According to LAK on r²SCAN geometries, a Zn atom (bonded to 4 O at 1.85 to 2.16 Å) in underdense amorphous InGaZnO4 of density 5.24 g/cm³ (quenched structure 7, no defects) (remark: such values missed their lab check; a learned potential made the glass; the sign means little, as η is near 1) has a ⁶⁷Zn quadrupolar coupling constant C_Q of 28.4 MHz.